DFT results

Task: estimate the SG4 result for CuIn4 (P4/nbm).
Answer: N(E) within ~0.2 eV of E_F 0.409 states/eV per atom

Q: What does DFT-r2SCAN give for a (10-10)-oriented surface of TiNbAl (P63/mmc) (7.9-Å-thick slab)?
A: The mean nearest-neighbour (NN) spacing is 2.631 Å, the film thickness (nucleus to nucleus) is 6.652 Å and the separation of the closest pair of atoms is 2.617 Å.

Q: What does DFT-PBEsol give for a (10-10)-oriented surface of BaPt3 (R-3m) (3.9-Å-thick slab)?
A: The vacuum work function is 3.24 eV.

Q: What does DFT-r2SCAN give for Mo4WAl (C2/m)?
A: The N(E) within ~0.4 eV of E_F is 0.543 states/eV per atom, the G_Hill is 116.6 GPa, the aggregate Young's modulus Y (VRH) is 301.5 GPa, the ΔH_mix relative to Mo5Al (C2/m) and W5Al (C2/m) is -22.44 meV/atom, the Hill-averaged Poisson ratio is 0.293 and the polycrystalline longitudinal sound velocity is 6.124 km s⁻¹.

Q: What does PET-OMat-S (machine-learned potential) give for Co3Cu2Al8 (Cmmm)?
A: The G_Hill is 57.16 GPa, the aggregate Young's modulus Y (VRH) is 146.7 GPa, the Hill-averaged Poisson ratio is 0.284, the polycrystalline longitudinal sound velocity is 6.408 km s⁻¹, the aggregate shear-wave velocity V_S is 3.522 km s⁻¹ and the Debye temperature Θ_D from the average sound velocity is 480.3 K.

Q: What does rVV10 give for Cl_Se (site 1 of 3) in Nb2W2S5Se3 (P1) (1 out of 6)?
A: The substitutional energy is 0.16 eV.

Task: estimate the DFT-HSE06 result for V_Hg[0] in Cs2SnHg2Te4 (P-1) (36-atom cell, chemical potentials of the pure elements) (remark: doubtful: it includes the strain energy of another functional's geometry).
Answer: defect formation energy 0.53 eV

Task: estimate the DFT-HSE06 result for a (100)-oriented surface of CaZn3Al (I4mm) (10.4-Å-thick slab).
Answer: calculated band-gap energy 0.00 eV